First-principles data

rhombohedral HfScLi2N3 (No. 160) was studied in DFT (r2SCAN), where its magnetization M equals 0.00 Bohr magnetons per atom.
Within DFT (r2SCAN), hexagonal CoLi2N (No. 191) is found to have a site magnetic moment (max.) of 1.44 Bohr magnetons, a μ_0M_s of 0.00 T, a modulus of the electron spin polarization P(EF) of 0.00 % and an energetic preference for ferromagnetism over the lowest-lying alternative ordering of -394 meV per magnetic atom.
Within DFT (r2SCAN), rhombohedral Co4Fe3Cr (No. 166) is found to have a transport spin polarization (negative if minority spins dominate) of 24 %, a ħω_p (minimum over directions) of 1.67 eV, a largest principal value of the plasma frequency tensor of 1.75 eV, a resistivity scaling figure of merit ρ0 × λ of 47.9 10⁻¹⁶ Ω m², a ρλ along the best axis of 43.4 10⁻¹⁶ Ω m² and a ρλ along the worst axis of 50.5 10⁻¹⁶ Ω m².
Within DFT (r2SCAN), CaMg2N2 (P-3m1) (face: (0 0 1)) is found to have a relative area of the {0001} form in the equilibrium morphology of 22 %.